formula, space group, method, remark, result
Pnnm Bi2O2S(110) on a R-3m Ba3Nb2O8(01-12) substrate, -, r2SCAN+rVV10 with HSE06 band edges, this method missed its lab check, conduction offset (film less substrate) -2.72 eV
Mn-Al compound MnAl3, "Pnma, no. 62", DFT (r2SCAN), -, field gradient Vzz (Mn) 1.46 ×10²¹ V/m²; field gradient's asymmetry (Mn) 0.50; quadrupole coupling size (Mn) 11.7 MHz; highest NQR line (Mn) 3.35 MHz